DFT results

[LAK on r2SCAN geometries] amorphous Ga2O3, Ga atom (neighbours O at 1.82, 1.85, 1.86 and 1.91 Å; nearest metal Ga at 3.01 Å; 4.0 Å from the defect) at an O vacancy holding one H (charge 0; as H on metal; the missing O was bonded to 3 Ga; nearest metals Ga at 1.8 Å, Ga at 2.0 Å, Ga at 2.6 Å, Ga at 2.7 Å and Ga at 3.0 Å) (remark: not checked against measurements; a learned potential made the glass; it may ionize in a larger cell; the isotropic part lacks core polarization; this form is never the stable one in HSE06): Ga-69 isotropic HFCC = 112 MHz, ⁶⁹Ga principal hyperfine coupling (smallest in magnitude) = 110 MHz, principal ⁶⁹Ga hyperfine coupling constant of intermediate magnitude = 111 MHz, ⁶⁹Ga HFC tensor principal value of greatest magnitude = 114 MHz